Fe5Si3 (space group No. 65) by r2SCAN => crystallographic density Dx 7.25 g/cm^3, cohesive energy 4.87 eV per atom, DOS at the Fermi level 0.239 per eV per atom; vs experimental value: Fe5Si3 (hexagonal, P63/mcm): density = 6.55 g/cm³
Be2TeO5(100) surface (space group No. 15) by r2SCAN => E_vac − E_VBM 8.49 eV
CdPt2Ru3O12 (space group No. 65) by r2SCAN => bulk modulus B0 228 GPa
PbO2 (space group No. 164) by HSE06 => calculated bandgap energy 1.35 eV; vs experimental value: PbO2 (β, P42/mnm): optical gap = 1.7 eV
Sr4Te3Cl2 (space group No. 164) by G0W0@r2SCAN (with r2SCAN's spin-orbit coupling added) => calculated smallest direct gap from G0W0 with spin-orbit coupling 4.28 eV, calculated difference between the direct and fundamental band gaps (G0W0+SOC) 0.77 eV
Ti2Si (space group No. 140) by PBEsol => bulk modulus B0 149 GPa
Ba2Sr2ZrW3O6N6 (space group No. 5) by r2SCAN+rVV10 => calculated bandgap energy 1.03 eV
Pt3Te2 (space group No. 155) by r2SCAN+rVV10 => net magnetization 0.00 μB/atom
Mg3NiNb2O9 (space group No. 150) by HSE06 => calculated minimum direct energy gap 4.99 eV
Ca2HgO2(O2) (space group C2/m) by HSE06 => calculated minimum direct energy gap 3.41 eV, calculated band gap with SOC 3.29 eV
MgZn2In4Al3SnSbN12 (space group No. 1) by G0W0@r2SCAN (with r2SCAN's spin-orbit coupling added) => calculated smallest direct gap from G0W0 with spin-orbit coupling 2.02 eV
Eu6TeO12 (space group No. 148) by r2SCAN => shear modulus 66 GPa, Young modulus 170 GPa
CsCuWTe4 (space group No. 82) by r2SCAN+rVV10 => formation energy per atom -0.35 eV per atom
CrV5F24 (space group P-1) by HSE06 => calculated bandgap energy 2.75 eV
Ba2Pd3(021) surface (space group No. 64) by r2SCAN => surface energy 0.67 J/m²
ScNi4Ge2 (space group P42/mnm), (101) surface, no spin by r2SCAN => vacuum work function 3.83 eV
InAlO3 (space group No. 62) by HSE06 => calculated minimum direct energy gap 4.13 eV, calculated band gap with SOC 4.13 eV
Ni3Cd2Ga2 (space group No. 139) by r2SCAN => crystallographic density Dx 9.15 g/cm^3, ΔE vs. competing phases 43 meV atom⁻¹, cohesive energy 3.33 eV per atom, DOS at the Fermi level 0.40 per eV per atom
Ca8Sn2Te9 (space group No. 166), neutral v_Ca center, Ca-rich by r2SCAN => formation enthalpy 4.52 eV
Ac3AlTe6 (space group No. 18) by HSE06 => calculated minimum direct energy gap 1.09 eV
Cs2HgBe11NiHf12Te12 (space group No. 1) by r2SCAN+rVV10 (remark: with spin-orbit coupling) => ΔE vs. competing phases 31 meV atom⁻¹
Pb2MgZn7Sn2O8 (space group Cm) by r2SCAN => formation energy per atom -1.30 eV per atom
Ce2Pt6Ga(001) surface (space group No. 12) by RPBE => hydrogen adsorption energy calculated with the RPBE functional -0.04 eV, ΔE_ads(CH3) at the RPBE level 1.19 eV, RPBE adsorption energy of H relative to that of CH3 -1.22 eV
Cu2ZnSnSe4 (space group I-42m), interstitial H by the study of a defect (r2SCAN, against HSE06's band edges) => defect formation energy at mid-gap under the most favorable growth conditions 1.49 eV